## In5AlAs4P2 (Pmm2), tin dopant on an indium site (Sn_In) (site 2 of 3), 1 in 10
DFT (r2SCAN) results
cell parameter a: 4.205 angstrom
b: 12.83 angstrom
lattice parameter c: 5.966 angstrom
mean dopant–neighbour distance over the 4 closest atoms: 2.655 angstrom
atomic volume change ΔΩ/Ω_0: 1.267 %

## ScAlN2 (C2/m), C substituting for N (next to 3 Al and 3 Sc), 1 in 24
DFT-PBEsol results
cell parameter a: 10.06 angstrom
b: 3.027 angstrom
lattice parameter c: 5.259 angstrom
mean dopant–neighbour distance over the 6 closest atoms: 2.148 angstrom
atomic volume change ΔΩ/Ω_0: 0.514 %